{"compound": "amorphous form of In2O3", "system": "O atom (bonded to 4 In; 3.62 Å from the defect) at interstitial H (charge +1; as a hydroxyl; nearest metals In at 2.4 Å, In at 2.6 Å, In at 2.7 Å, In at 2.9 Å and In at 3.0 Å)", "method": "r2SCAN meta-GGA", "remark": "not checked against measurements; a learned potential made the glass; without the cell's charged background, about 0.2 eV higher per unit of positive charge; with the core hole its sign may differ", "initial-state O 1s core-level binding energy shift relative to the O average in the defect-free film [eV]": -0.21, "ΔEB(O 1s, initial state) with respect to the same site in the defect-free cell [eV]": 0.17}
{"compound": "gas-phase protolysis ScCp2Cl + HCl → ScCpCl2 + CpH", "method": "ωB97M-V//ωB97X-D3(BJ)", "Eckart tunneling correction factor for the highest transition state at 100 °C": 2, "Eckart tunneling correction factor for the highest transition state at 200 °C": 1.6, "Eckart tunneling correction factor for the highest transition state at 300 °C": 1.4, "Eckart tunneling correction factor for the highest transition state at 400 °C": 1.3}
{"compound": "a shorted capacitor of tetragonal (P4mm) PbTiO3 (001) between Ni-ended NiAl(001) electrodes", "system": "16 cation planes thick, ending in TiO2 below and PbO above, CsCl-type NiAl strained to fit the film, abrupt single-domain model", "method": "LDA on r2SCAN+rVV10 geometries", "remark": "not checked against measurements; a band edge may be pinned at the Fermi level; carriers spilled into the film in r2SCAN+rVV10, so barriers and fields reflect a pinned band edge, not the interface", "ΦBn(P↑) − ΦBn(P↓), averaged over both interfaces [eV]": 0.38}
{"compound": "reaction Ni(Me-amd)2* → Ni(Me-amd)* + Me-amd* on Al-terminated NiAl(100)", "system": "Me-amd: N,N'-dimethylacetamidinate", "method": "RPBE//rev-vdW-DF2", "remark": "this method puts whole depositions too far uphill", "reaction energy E_rxn, non-interacting separate adsorbates [eV]": -0.96}
{"compound": "bilayer of a-HfO2 on top of a-SiO2", "system": "added O atom (bonded to 2 O at 1.43 to 1.44 Å with an angle of 104°; 5.4 Å into the amorphous HfO2 from the interface) at interstitial O (charge +2; 5.4 Å into the amorphous HfO2 from the interface) in a stack", "method": "HSE06 hybrid DFT", "remark": "one small model of the interface; includes a wider rearrangement of the stack", "O IAO charge (ground state) [e]": -0.01}
{"compound": "orthorhombic molybdenum mononitride", "space_group": "Pnma", "system": "beryllium interstitial (Be_i)", "method": "RPBE on r2SCAN geometries", "remark": "not checked against measurements; the perfect host can distort, which makes this less sure", "solution energy of Be relative to bulk Be [eV]": 1.97}
{"compound": "(Ca, Zr) co-substituted perovskite SrTiO3 (6 Ca on Sr sites and 6 Zr on Ti sites per 8 formula units)", "system": "one quasi-random cell, stress-free", "method": "DFT-LDA", "remark": "not checked against measurements; the perovskite cell's tilts and polarity may come from its cation order", "formation energy relative to 0.25 perovskite SrTiO3 + 0.75 perovskite CaZrO3 [meV per formula unit]": 109.9}
{"compound": "clean Mo(110)", "system": "band of the antisymmetric deformation of CH3 bonded to Ga and Mo (the lower in wavenumber of 2 such; one mode per cell) at the reacting site after the step GaMe3 → GaMe2* + Me*, 1.1 nm² cell", "method": "rev-vdW-DF2", "remark": "not checked against measurements; the product may have lower forms", "infrared band strength per cell for out-of-plane polarisation [km/mol]": 0.0}
{"compound": "diamond (Fd-3m) with Te on 1.56% of the C sites (2.8×10²¹ cm⁻³)", "system": "periodic array of neutral dopants, at the undoped r2SCAN lattice, site symmetry 3m, no spin-orbit coupling", "method": "HSE06 on r2SCAN geometries", "remark": "not checked against measurements; another form is close in energy, and other methods may prefer it", "valence-band shift ΔEv relative to the undoped crystal, aligned at the host cores [eV]": 0.103, "unfolded spectral weight of the valence band maximum [%]": 89, "percentage contribution of tellurium to the valence band maximum (VBM) [%]": 6.4}
{"compound": "a shorted capacitor of polar (Pca21) Hf0.5Zr0.5O2 (001) between Ti-ended TiN(111) electrodes", "system": "8 cation planes thick, ordered alloy, rock-salt TiN strained to fit the film, abrupt single-domain model, polarization counted from cubic fluorite, polarized from bottom to top, with one added H atom between cation planes 7 and 8 from the bottom, one per 79 Å², neutral cell", "method": "r2SCAN+rVV10", "remark": "not checked against measurements; the film became distorted at an interface", "dNN(H–Zr) for the added H, after relaxation [Å]": 1.97, "dNN(H–O) for the added H, after relaxation [Å]": 2.18, "dNN(H–Hf) for the added H, after relaxation [Å]": 1.96}
{"compound": "reaction Ru(dmpd)2* + H* → Ru(dmpd)* + Hdmpd* on Ru(10-11)", "system": "Hdmpd: 2,4-dimethyl-1,3-pentadiene, dmpd: 2,4-dimethylpentadienyl", "method": "rev-vdW-DF2", "remark": "this method missed its lab check; the path may rise further; a lower path, on which other bonds change too, may exist; only an estimate, as no saddle converged", "activation barrier with respect to the separately adsorbed reactants [eV]": 0.34}
{"compound": "InP(110), clean surface", "system": "band of the antisymmetric deformation of CH3 bonded to N (3 modes per cell) at the reacting site after the step SiMe3(NMe2) → SiMe3* + NMe2*, 1.5 nm² cell", "method": "r2SCAN+rVV10", "remark": "the product may have lower forms", "harmonic vibrational frequency of the band's lowest mode [cm-1]": 1464, "ω_harm (highest mode of the band) [cm-1]": 1498}
{"compound": "Hf-doped MgZnO2 (Pmc2₁), 6.25% Hf_Mg, 1.3×10²¹ cm⁻³", "system": "ordered alloy, periodic array of neutral dopants, at the undoped r2SCAN lattice, no spin-orbit coupling", "method": "r2SCAN meta-GGA", "remark": "not checked against measurements", "penetration of the Fermi level into the conduction band [eV]": 1.524}
{"compound": "a-Si2N2O with coverages of 1.7 nm⁻² for NH2, 3.4 nm⁻² for OH and 3.4 nm⁻² for NH", "system": "etch step (*N)(*O)2Si(NH2) + HF(g) + NH3(g) → (*N)(*O)SiF(NH2) + *OH + NH3(g) (HF breaking the Si-O back bond, with NH3 as the proton's relay), at the Si that starts bonded to O at 1.63, O at 1.64, N at 1.71 and N at 1.72 Å, whose 1.63 Å bond breaks, 1.18 nm² cell", "method": "r2SCAN+rVV10", "remark": "its edge-sharing tetrahedra may be unusually reactive; one patch of a glass that a learned potential made; one site of one small amorphous model; the surface is metastable, as it has a lower form", "ZPVE term in ΔEr (sep. reactants → sep. products) [eV]": 0.12}
{"compound": "2H-MoS2 (P63/mmc) with Ru on 4.17% of the Mo sites (7.7×10²⁰ cm⁻³)", "system": "bulk layered crystal, periodic array of neutral dopants, at the undoped r2SCAN+rVV10 lattice, site symmetry mm2, no spin-orbit coupling", "method": "LAK on r2SCAN+rVV10 geometries", "remark": "not checked against measurements", "calculated EC − EV of the undoped host [eV]": 1.080}
{"compound": "tetragonal iridium oxide", "space_group": "P42/mnm", "system": "antimony interstitial (Sb_i)", "method": "PBEsol on r2SCAN geometries", "remark": "not checked against measurements; it pushes an atom of Ir off its site", "solution energy of Sb relative to bulk Sb [eV]": 5.32}
{"compound": "HZO", "space_group": "Pc", "system": "hydrogen–fluorine complex (H_i–F_O), on the O site with 1 Hf + 2 Zr neighbours at a mean 2.11 Å, net spin 1 μB at charge -1 and 0 μB at charge -2", "method": "HISS", "remark": "one charge is never the lowest (negative U); one vibration describes it poorly; such barriers missed their lab check, and real ones can be far lower", "classical barrier for electron capture at charge state -1 (configuration-coordinate diagram) [eV]": 0.57}
{"compound": "gas-phase ion-pair formation e⁻ + P(SiMe3)Cl2 → PCl2⁻ + SiMe3⁺ + e⁻", "method": "B2GP-PLYP-D3(BJ)//ωB97X-D3(BJ)", "remark": "not checked against measurements", "0 K thermochemical threshold energy [eV]": 7.53}
{"compound": "amorphous In-Zn-O with In:Zn = 5:1", "system": "In atom (bonded to 6 O; to 7 O without the defect; 3.68 Å from the defect) at an O vacancy (charge +2; the missing O was bonded to 1 In and 2 Zn; nearest metals In at 2.2 Å, Zn at 2.3 Å, Zn at 2.5 Å, In at 3.2 Å and In at 3.7 Å)", "method": "HSE06 on r2SCAN geometries", "remark": "such values missed their lab check, which had only other elements; a learned potential made the glass; the sign means little, as η is near 1", "quadrupole coupling constant C_Q of ¹¹⁵In [MHz]": -279}
{"compound": "amorphous Ta2O5 with 4.7 OH groups/nm²", "system": "C atom (bonded to 2 C and N) of intact adsorbed aniline, coverage 0.79 per nm²", "method": "r2SCAN on r2SCAN+rVV10 geometries", "remark": "one small patch, and a learned potential made the glass; the surface is metastable, as it has a lower form", "ground-state partial charge on C from Bader analysis [e]": 0.26, "Bader charge on C in the core-hole state, including the charge of the hole [e]": -0.85, "adsorbate's uptake of Bader electrons in response to core ionisation (overstates the charge transfer)": 0.11}
{"compound": "amorphous In-Zn-O with In:Zn = 2:1", "system": "O atom (bonded to 3 In; to 4 In without the defect; 2.46 Å from the defect) at an O vacancy holding one H (charge -1; as H on metal; the missing O was bonded to 4 In; nearest metals In at 2.0 Å, In at 2.2 Å, In at 2.3 Å, In at 2.6 Å and Zn at 3.5 Å)", "method": "r2SCAN meta-GGA", "remark": "not checked against measurements; a learned potential made the glass; it may ionize in a larger cell; metals trap two of the electrons, and in HSE06 such forms are almost never as stable as charge +1; without the cell's charged background, about 0.2 eV higher per unit of positive charge; with the core hole its sign may differ", "initial-state O 1s core-level binding energy shift relative to the O average in the defect-free film [eV]": -0.32, "ΔEB(O 1s, initial state) with respect to the same site in the defect-free cell [eV]": 0.17}
{"compound": "[MoO(C6H4O2)(C6H5O2)2](aq)", "system": "distorted octahedral, singlet, ligand bound by 4 phenolic O and 1 phenolic OH, protonated at coordinated phenolic O and phenolic O; ligand, in any protonation state: catecholate", "method": "B3LYP-D4/C-PCM with no outer waters", "O-H bond distance (most positive H) [Å]": 0.972, "ZPE [kJ mol⁻¹]": 760.9, "CN(Mo)": 6}
{"compound": "wurtzite GaN", "space_group": "P63mc", "system": "Fe on Ga's site next to interstitial Be, charge +2, spin 5/2, about Cs symmetry, nucleus: N with 3 Ga at 1.94 to 1.96 Å and 1 Fe at 1.96 Å, 1.96 Å from the atom with the most spin", "method": "PBEsol on HSE06 geometries", "¹⁴N Fermi contact hyperfine constant [MHz]": 4.62, "¹⁴N dipolar HFCC A_dip (A∥ = A_iso + 2A_dip) [MHz]": 0.89, "¹⁴N nuclear quadrupole coupling constant [MHz]": -0.58, "spin-up minus spin-down electron count in the atom's Voronoi cell [electrons]": 0.218}
{"compound": "chlorinated α-Al2O3(0001), with 5.1 terminal Cl and 5.1 bridging OH per nm²", "system": "reaction O-H* + AlMe3 → O-AlMe2* + CH4 (first ligand exchange), 1.37 nm² cell", "method": "r2SCAN+rVV10", "remark": "not checked against measurements", "E_ads before reaction (negative = bound) [eV]": -0.54, "ΔE_rxn (separated reactants → separated products) [eV]": -1.93, "energy of the adsorbed products relative to the separated reactants, prior to desorption [eV]": -2.03, "E_des of the gas-phase product [eV]": 0.10}
{"compound": "cubic gold", "space_group": "Fm-3m", "system": "F–vacancy complex, F next to 12 Au, including the vacancy's formation, F taken from F2 gas", "method": "r2SCAN meta-GGA", "remark": "not checked against measurements; it has a very soft mode at the vacancy, so its vibrations are rough", "ZPE-corrected solution energy [eV]": -1.15}
{"compound": "amorphous 5:1:6 indium-gallium-zinc oxide", "system": "O atom (neighbours Zn at 1.98 Å (which has 5 O), Zn at 2.02 Å (4 O), In at 2.20 Å (6 O), In at 2.33 Å (5 O)), defect-free, quenched sample 5, 1 eV broadening, energy scale calibrated to ZnO's measured peak", "method": "r2SCAN with a full core hole", "remark": "such values missed their lab check; a learned potential made the glass", "O K-edge XANES onset energy at σ = 0.25 Mb [eV]": 531.99, "O K-edge XAS centroid (528–548 eV) [eV]": 538.23, "location of the 1st of 3 maxima in the O K-edge absorption cross-section [eV]": 533.9, "O K-edge absorption peak energy (2nd of 3 peaks) [eV]": 538.7, "O K-edge absorption peak energy (3rd of 3 peaks) [eV]": 542.2}
{"compound": "bare CoSi2(111), ending in a Si-Co-Si trilayer", "system": "ordered monolayer of the amine C8H19N (R-NH2 → RNH2*, R = octyl), 5.47 molecules per nm², 2 per cell", "method": "r2SCAN+rVV10 on rev-vdW-DF2 geometries", "remark": "not checked against measurements; not every molecule is bonded to the surface", "ΔE_rxn per molecule (vs uncoated surface + gas, negative if favourable) [eV]": -1.07}
{"compound": "unfunctionalized AlN(10-10)", "system": "ordered monolayer of the amine C8H19N (R-NH2 → RNH2*, R = octyl), 3.24 molecules per nm², 1 per cell", "method": "rev-vdW-DF2", "remark": "this kind of calculation missed its lab check; such changes were mostly too negative; protons moved, so the layer isn't quite the equation's product", "work function shift relative to the uncoated surface, from the vacuum potential step in the absence of band bending [eV]": -0.36}
{"compound": "thermal ALD of Ti5Si3 on Si/Ti-terminated Ti5Si3(0001) from Ti(N(CH3)2)4, then Si3H8", "system": "doses: 10 Pa for 2 s then 100 Pa for 10 s, with 5 s purges", "method": "a mean-field microkinetic model on rev-vdW-DF2 (worse than guessing on published processes)", "remark": "this model missed its lab check; the model has no sink for the precursor's carbon, so any that stays limits growth; no growth of Ti5Si3, with solid SiC favoured; that may be false, as this functional puts deposition too far uphill", "net areal density of Si atoms added per cycle at 300 °C [atoms/nm²]": 0.00, "net areal density of Ti atoms added per cycle at 300 °C [atoms/nm²]": 0.00, "net areal density of Si atoms added per cycle at 400 °C [atoms/nm²]": 0.00, "net areal density of Ti atoms added per cycle at 400 °C [atoms/nm²]": 0.00}
{"compound": "amorphous 1:3:2 indium-gallium-zinc oxide", "system": "O atom (bonded to 1 Ga and 3 Zn; 2.73 Å from the defect) at an O vacancy holding two H (charge +2; as one H on metal and a hydroxyl; the missing O was bonded to 1 Ga and 3 Zn; nearest metals Zn at 1.8 Å, Zn at 1.9 Å, Ga at 2.2 Å, Zn at 2.9 Å and Ga at 3.3 Å)", "method": "HSE06 on r2SCAN geometries", "remark": "such values missed their lab check; a learned potential made the glass", "C_Q(¹⁷O) [MHz]": 3.27}
{"compound": "cubic osmium monosilicide", "space_group": "Pm-3m", "system": "free-standing [111] NW (diameter 0.94 nm), 28 atoms per repeat, as Os14Si14", "method": "RPBE on rescaled r2SCAN geometries", "density of states at the Fermi level [states/(eV atom)]": 0.941}
{"compound": "monoclinic hafnia", "space_group": "P21/c", "system": "oxygen–titanium complex (O_i–Ti_Hf), charge +1, spin 1/2, about C1 symmetry", "method": "HSE06 hybrid DFT", "total spin population on the Hf atoms [electrons]": -0.02, "total spin population on the O atoms [electrons]": 1.03, "total spin population on the Ti atoms [electrons]": -0.01}